According to DD-r2SCAN, the Sr-Li pair (Sr_{Hf}–Li_{i}) in monoclinic HfO2 (net spin 0 μB at charge +1 and 1 μB at charge 0) (remark: one charge is never the lowest (negative U); such values missed their lab check) has an energy released on relaxing charge state 0 from the equilibrium geometry of charge state +1 to its own of 4.52 eV.

At the HISS level, substitutional C on the S site (C_{S}) in molybdenite (MoS2) [P6_3/mmc] (net spin 0 μB at charge 0 and 1 μB at charge -1) (remark: such values missed their lab check) shows an energy released on relaxing charge state 0 from the equilibrium geometry of charge state -1 to its own of 0.18 eV, a S (q = 0, from the q = -1 geometry) of 11, a 1D effective phonon energy ħΩ, charge 0, 0/-1 CCD of 16 meV, an energy released on relaxing charge state -1 from the equilibrium geometry of charge state 0 to its own of 0.48 eV, a S (q = -1, from the q = 0 geometry) of 13 and a 1D effective phonon energy ħΩ, charge -1, 0/-1 CCD of 35 meV.

At the HSE06 level, the Mg-H pair (Mg_{Si}–H_{i}) in 4H-SiC (on the quasi-cubic site of Si, net spin 2 μB at charge +1 and 1 μB at charge 0, in a metastable form at charge +1) (remark: such values missed their lab check) shows an energy released on relaxing charge state +1 from the equilibrium geometry of charge state 0 to its own of 0.27 eV, a S (q = +1, from the q = 0 geometry) of 5.0, a 1D effective phonon energy ħΩ, charge +1, +1/0 CCD of 41 meV, an energy released on relaxing charge state 0 from the equilibrium geometry of charge state +1 to its own of 0.30 eV, a S (q = 0, from the q = +1 geometry) of 5.2 and a 1D effective phonon energy ħΩ, charge 0, +1/0 CCD of 48 meV.

According to DD-RSH-CAM, substitutional Mn on the Ge site (Mn_{Ge}) in zinc-blende GeSi [F-43m] (remark: unreliable, as a larger cell changes the relaxation energy greatly; this method missed its lab check on levels) has a structural relaxation energy after a defect of charge 0 captures an electron of 0.12 eV.